Computed values

Compound  Space group  Case  Functional  Computed bandgap [eV]
cubic ordered ZnSe0.75S0.25  P-43m  -  rev-vdW-DF2  1.18
orthorhombic SrZrO3  Imma  [010], [001] shear strain component = +2.4%  HSE06@PBE  5.52